DFT results

[r2SCAN+rVV10] Pca2_1 ZrO2 (111) slab in vacuum (3 cation layers), c is the polar axis, no adsorbates, in-plane lattice allowed to relax, areas and surface polarity labels refer to the as-cut slab (remark: not checked against measurements; the film left that phase as it relaxed, and what it became depends on the search): distance between cation planes 1 and 2, counting from the positively polarised side = 3.203 Å, distance between cation planes 2 and 3, counting from the positively polarised side = 3.203 Å